First-principles data

rhombohedral ZnCd₄Mg₂S₇ (R3̄m) by PBE => lattice constant a 3.790 Å, c 65.28 Å, crystallographic density Dx 4.833 g/cc, average nearest-neighbour interatomic distance 2.665 Å, shortest bond length from Cd to its first coordination sphere 2.721 Å, maximum first-shell Cd–neighbour separation r_max 2.740 Å
trigonal Ge₆O (P3̄1m) by PBEsol => lattice constant a 5.433 Å, c 4.654 Å, crystallographic density Dx 6.307 g/cc, average nearest-neighbour interatomic distance 2.304 Å, shortest bond length from Ge to its first coordination sphere 2.304 Å, maximum first-shell Ge–neighbour separation r_max 2.304 Å
monoclinic Ge₂Sb₂Se₂Te₃ (Cm), +0.75% biaxial strain in the (100) plane by PBEsol => lattice constant a 13.13 Å, lattice constant b 5.882 Å, c 9.344 Å, crystallographic density Dx 6.057 g/cc, average nearest-neighbour interatomic distance 2.748 Å, shortest bond length from Se to its first coordination sphere 2.527 Å
orthorhombic Ga₃Mn₃VTa₂ (Ima2) by PBE => lattice constant a 7.341 Å, lattice constant b 11.06 Å, c 6.428 Å
rhombohedral Cu₃AgPt (R3m) by PBE => lattice constant a 2.731 Å, c 32.52 Å, crystallographic density Dx 11.71 g/cc, average nearest-neighbour interatomic distance 2.628 Å
monoclinic Al₄In₄As₇Sb (Pm) by PBE => lattice constant a 8.504 Å, lattice constant b 4.256 Å, c 12.01 Å, crystallographic density Dx 4.637 g/cc, average nearest-neighbour interatomic distance 2.547 Å, lattice angle β of the conventional cell 90.02 °
monoclinic NbTa₂C₃ (C2/m), +0.8% uniaxial strain along [001] by PBE => lattice constant a 16.43 Å, lattice constant b 3.159 Å, c 5.528 Å, crystallographic density Dx 12.06 g/cc, average nearest-neighbour interatomic distance 2.235 Å, shortest bond length from Ta to its first coordination sphere 2.229 Å
monoclinic ZnCdMg₂Se₄ (Pm), +1% uniaxial strain along [100] by PBE => lattice constant a 6.981 Å, lattice constant b 4.216 Å, c 7.302 Å, crystallographic density Dx 4.190 g/cc, average nearest-neighbour interatomic distance 2.556 Å, shortest bond length from Se to its first coordination sphere 2.499 Å
rhombohedral AuRbC₂N₂ (R3̄), -0.8% biaxial strain in the (0001) plane by PBE => lattice constant a 7.953 Å, c 26.61 Å, crystallographic density Dx 3.429 g/cc, average nearest-neighbour interatomic distance 1.621 Å, shortest bond length from Rb to its first coordination sphere 3.044 Å, maximum first-shell Rb–neighbour separation r_max 3.107 Å
orthorhombic Mn₄Mg₃O₇ (Immm), -3.6% biaxial strain in the (100) plane by PBEsol => lattice constant a 3.132 Å, lattice constant b 4.107 Å, c 20.71 Å, crystallographic density Dx 5.045 g/cc, average nearest-neighbour interatomic distance 2.054 Å, shortest bond length from Mg to its first coordination sphere 2.053 Å
Ge6SeTe5 (Cm), -2% biaxial strain in the (001) plane by r²SCAN => lattice constant a 7.584 Å, lattice constant b 4.068 Å, c 20.82 Å, crystallographic density Dx 5.970 g/cc, average nearest-neighbour interatomic distance 2.749 Å, shortest bond length from Ge to its first coordination sphere 2.634 Å
tetragonal Ti₃SrBa₂O₉ (P4mm) by PBEsol => lattice constant a 3.945 Å, c 12.02 Å, crystallographic density Dx 5.767 g/cc, average nearest-neighbour interatomic distance 2.083 Å, shortest bond length from Ti to its first coordination sphere 1.825 Å, maximum first-shell Ti–neighbour separation r_max 2.201 Å
rhombohedral GaInPSb (R3m), -1.5% uniaxial strain along [11-20] by PBEsol => lattice constant a 4.218 Å, c 21.19 Å, crystallographic density Dx 5.204 g/cc, average nearest-neighbour interatomic distance 2.543 Å, shortest bond length from Ga to its first coordination sphere 2.496 Å, maximum first-shell Ga–neighbour separation r_max 2.649 Å
HfTi3Si4 (Pmmm), +1.5% biaxial strain in the (010) plane by PBE => lattice constant a 3.752 Å, lattice constant b 4.274 Å, c 7.759 Å, crystallographic density Dx 5.797 g/cc, average nearest-neighbour interatomic distance 2.679 Å, shortest bond length from Ti to its first coordination sphere 2.651 Å
orthorhombic MoW₂Si₆ (C222) by PBEsol => lattice constant a 4.576 Å, lattice constant b 7.933 Å, c 6.594 Å, crystallographic density Dx 8.771 g/cc, average nearest-neighbour interatomic distance 2.556 Å, shortest bond length from Mo to its first coordination sphere 2.564 Å
orthorhombic CuCoNb (Imma), +1.6% biaxial strain in the (001) plane by PBEsol => lattice constant a 4.753 Å, lattice constant b 4.920 Å, c 6.643 Å, crystallographic density Dx 9.209 g/cc, average nearest-neighbour interatomic distance 2.504 Å, shortest bond length from Cu to its first coordination sphere 2.377 Å
monoclinic silica (SiO₂) (C2/c) by PBEsol => lattice constant a 8.919 Å, lattice constant b 4.973 Å, c 8.890 Å, crystallographic density Dx 2.183 g/cc, average nearest-neighbour interatomic distance 1.615 Å, lattice angle β of the conventional cell 112.0 °; vs experimental value: SiO2 (α tridymite, C2/c): density = 2270 kg/m³
orthorhombic Pb₃S₂Se (Immm) by PBEsol => lattice constant a 4.218 Å, lattice constant b 5.978 Å, c 12.66 Å, crystallographic density Dx 7.954 g/cc, average nearest-neighbour interatomic distance 2.955 Å, shortest bond length from Pb to its first coordination sphere 2.944 Å
ErYAg6 (R-3m) by PBEsol => lattice constant a 4.801 Å, c 23.56 Å, crystallographic density Dx 9.572 g/cc, average nearest-neighbour interatomic distance 2.938 Å
orthorhombic Al₇Fe₅Tb (Imm2) by PBE => lattice constant a 5.014 Å, lattice constant b 8.664 Å, c 8.656 Å
hexagonal MoNbTe₄ (P6̄m2), -4.5% uniaxial strain along [11-20] by rVV10 => lattice constant a 3.679 Å, c 14.21 Å, crystallographic density Dx 7.179 g/cc, average nearest-neighbour interatomic distance 2.787 Å, shortest bond length from Nb to its first coordination sphere 2.817 Å, maximum first-shell Nb–neighbour separation r_max 2.843 Å
orthorhombic ordered Hf₀.₂₅Ti₀.₇₅O₂ (Immm), +1.2% biaxial strain in the (001) plane by r²SCAN => lattice constant a 6.127 Å, lattice constant b 6.639 Å, c 6.583 Å, crystallographic density Dx 5.582 g/cc, average nearest-neighbour interatomic distance 1.977 Å, shortest bond length from Ti to its first coordination sphere 1.966 Å
orthorhombic TiZr₂HfO₈ (Amm2) by PBEsol => lattice constant a 3.530 Å, lattice constant b 7.049 Å, c 10.32 Å, crystallographic density Dx 6.941 g/cc, average nearest-neighbour interatomic distance 2.005 Å
trigonal Al₂GaCaAs (P3m1) by PBE => lattice constant a 4.230 Å, c 7.240 Å, crystallographic density Dx 3.534 g/cc, average nearest-neighbour interatomic distance 2.655 Å, shortest bond length from Ca to its first coordination sphere 3.021 Å, maximum first-shell Ca–neighbour separation r_max 3.111 Å
IrRh2Co9 (P-62m), +0.75% biaxial strain in the (0001) plane by PBE => lattice constant a 4.536 Å, c 8.155 Å, crystallographic density Dx 10.61 g/cc, average nearest-neighbour interatomic distance 2.502 Å, shortest bond length from Rh to its first coordination sphere 2.610 Å, maximum first-shell Rh–neighbour separation r_max 2.619 Å
Zn4SnGeSi2N8 (P1) by PBEsol => lattice constant a 5.178 Å, lattice constant b 5.427 Å, c 6.419 Å, crystallographic density Dx 5.718 g/cc, average nearest-neighbour interatomic distance 1.854 Å
B1 lithium bromide, at 10 GPa by PBEsol => lattice constant a 5.036 Å, crystallographic density Dx 4.516 g/cc, average nearest-neighbour interatomic distance 2.518 Å, shortest bond length from Li to its first coordination sphere 2.518 Å, maximum first-shell Li–neighbour separation r_max 2.518 Å, change in cell volume -19.33 %; vs experimental value: LiBr (Fm-3m) at ambient pressure: density = 3.47 g/cm³ (single crystal, 298 K); LiBr (rock-salt, Fm-3m) at ambient pressure: a = 5.5 Å (powder X-ray diffraction)
tetragonal NbVSr₂O₆ (P4/mmm), -1.5% biaxial strain in the (001) plane by PBE => lattice constant a 5.545 Å, c 4.019 Å, crystallographic density Dx 5.578 g/cc, average nearest-neighbour interatomic distance 2.130 Å, shortest bond length from V to its first coordination sphere 1.953 Å, maximum first-shell V–neighbour separation r_max 2.010 Å
Be2ZnCdO4 (Pm) by PBEsol => lattice constant a 4.710 Å, lattice constant b 2.932 Å, c 5.657 Å, crystallographic density Dx 5.523 g/cc, average nearest-neighbour interatomic distance 1.747 Å, lattice angle β of the conventional cell 90.76 °
Co3NiSi8 (Cmmm), -2% uniaxial strain along [010] by PBEsol => lattice constant a 7.575 Å, lattice constant b 10.44 Å, c 3.792 Å, crystallographic density Dx 5.096 g/cc, average nearest-neighbour interatomic distance 2.290 Å, shortest bond length from Co to its first coordination sphere 2.284 Å
monoclinic Al₅BN₃P₃ (Cm) by PBEsol => lattice constant a 12.45 Å, lattice constant b 3.369 Å, c 8.241 Å, crystallographic density Dx 2.810 g/cc, average nearest-neighbour interatomic distance 1.947 Å, lattice angle β of the conventional cell 106.4 °
CuV2As2O10 (P21/c) by PBE+U => lattice constant a 6.706 Å, lattice constant b 7.691 Å, c 7.388 Å, lattice angle β of the conventional cell 90.80 °